DFT results

C substituting for O in NiAl2O4 (I41/amd) (1 in 16) was studied in PBEsol+DMFT, where its largest lasting moment of a d shell in the paramagnet equals 1.930 μB and its largest instantaneous moment of a d shell equals 1.952 μB.
Na on the Sr site (NaSr) in distrontium cuprate (Immm) (site fraction 1/10) was studied in PBEsol+DMFT, where its largest lasting moment of a d shell in the paramagnet equals 0.228 μB and its largest instantaneous moment of a d shell equals 0.825 μB.
InPd4Bi2Sb (Imm2) was studied in PBEsol+DMFT, where its largest lasting moment of a d shell in the paramagnet equals 0.007 μB, its largest instantaneous moment of a d shell equals 0.702 μB and its mass enhancement of the quasiparticles equals 1.014.
Within PBEsol+DMFT, Fe on the Co site (FeCo) (site 1 of 3) in Co2Pt3Ni (P4/mmm) (x_Fe = 25%) is found to have a largest lasting moment of a d shell in the paramagnet of 2.681 μB and a largest instantaneous moment of a d shell of 2.896 μB.
LaRh2Pt3 (Cmmm) was studied in PBEsol+DMFT, where its largest lasting moment of a d shell in the paramagnet equals 0.117 μB, its largest instantaneous moment of a d shell equals 1.270 μB and its mass enhancement of the quasiparticles equals 1.119.
Within PBEsol+DMFT, La2NiO4 (Cmce) is found to have a largest lasting moment of a d shell in the paramagnet of 1.801 μB and a largest instantaneous moment of a d shell of 1.862 μB.
Ti3Fe4Ga (P4/mmm) was studied in PBEsol+DMFT, where its largest lasting moment of a d shell in the paramagnet equals 0.241 μB, its largest instantaneous moment of a d shell equals 1.702 μB and its mass enhancement of the quasiparticles equals 1.337.
Within PBEsol+DMFT, Pt5NiP (P4/mmm) (remark: not the ground state) is found to have a largest lasting moment of a d shell in the paramagnet of 0.567 μB and a largest instantaneous moment of a d shell of 1.069 μB.
Ag substituting for Ti in B2 TiCo (Pm-3m) (25% Ag) was studied in PBEsol+DMFT, where its largest lasting moment of a d shell in the paramagnet equals 0.235 μB and its largest instantaneous moment of a d shell equals 1.623 μB.
A (101)-oriented film of Ti3RuZn2 (around 9 Å thick, {310} surface in the parent cubic setting, substitutional Zr on the outermost Ti sites) was studied in PBEsol+DMFT, where its largest lasting moment of a d shell in the paramagnet equals 0.566 μB, its largest instantaneous moment of a d shell equals 1.824 μB and its mass enhancement of the quasiparticles equals 1.311.
V4AuC2S (P-6m2) was studied in PBEsol+DMFT, where its largest lasting moment of a d shell in the paramagnet equals 0.178 μB and its largest instantaneous moment of a d shell equals 1.806 μB.
Within PBEsol+DMFT, VFe2Sn2Pb (Cmmm) is found to have a largest lasting moment of a d shell in the paramagnet of 1.907 μB and a largest instantaneous moment of a d shell of 2.364 μB.
Al on the Fe site (AlFe) (12-fold site) in Fe2Ge (P-62m) (site fraction 1/18) was studied in PBEsol+DMFT, where its largest lasting moment of a d shell in the paramagnet equals 1.985 μB and its largest instantaneous moment of a d shell equals 2.406 μB.
Within PBEsol+DMFT, Nb on the Ta site (NbTa) in Hf2TaS4Te2 (P3m1) (site fraction 1/4) is found to have a largest lasting moment of a d shell in the paramagnet of 0.476 μB and a largest instantaneous moment of a d shell of 1.806 μB.
Sc3Hf3MnSe2 (P-62m) was studied in PBEsol+DMFT, where its largest lasting moment of a d shell in the paramagnet equals 0.472 μB, its largest instantaneous moment of a d shell equals 1.953 μB and its mass enhancement of the quasiparticles equals 1.131.
Within PBEsol+DMFT, CsVAs2S7 (C2) is found to have a largest lasting moment of a d shell in the paramagnet of 2.031 μB and a largest instantaneous moment of a d shell of 2.359 μB.
Within PBEsol+DMFT, CrTi2ZrN4 (R3m) is found to have a largest lasting moment of a d shell in the paramagnet of 1.908 μB and a largest instantaneous moment of a d shell of 2.444 μB.
Mo on the Cr site (MoCr) in CrRhAs (P31m) (site fraction 1/9) was studied in PBEsol+DMFT (remark: not the ground state), where its largest lasting moment of a d shell in the paramagnet equals 3.940 μB and its largest instantaneous moment of a d shell equals 4.092 μB.
A neutral Pt vacancy (next to 2 Cr, 8 Pt and 2 Sb) in CrPt6Sb (P4/mmm) (32-atom cell) was studied in PBEsol+DMFT, where its largest lasting moment of a d shell in the paramagnet equals 3.841 μB and its largest instantaneous moment of a d shell equals 4.010 μB.
Within PBEsol+DMFT, the (100) HfNb2Si2 surface (P4/mbm) (film thickness 3.4 Å) is found to have a largest lasting moment of a d shell in the paramagnet of 0.211 μB, a largest instantaneous moment of a d shell of 1.774 μB and a mass enhancement of the quasiparticles of 1.083.
VCo3 (Pm-3m) was studied in PBEsol+DMFT, where its largest lasting moment of a d shell in the paramagnet equals 0.202 μB, its largest instantaneous moment of a d shell equals 1.840 μB and its mass enhancement of the quasiparticles equals 1.486.
Within PBEsol+DMFT, W on the Mo site (W_Mo) (next to 6 S) in MoVS3Te (P-6m2) (site fraction 1/6) is found to have a largest lasting moment of a d shell in the paramagnet of 0.535 μB and a largest instantaneous moment of a d shell of 1.837 μB.
HfV2WN2 (P4mm) was studied in PBEsol+DMFT, where its largest lasting moment of a d shell in the paramagnet equals 0.361 μB and its largest instantaneous moment of a d shell equals 1.890 μB.
Within PBEsol+DMFT, WRu2Pt (Cmcm) is found to have a largest lasting moment of a d shell in the paramagnet of 0.088 μB, a largest instantaneous moment of a d shell of 1.530 μB and a mass enhancement of the quasiparticles of 1.131.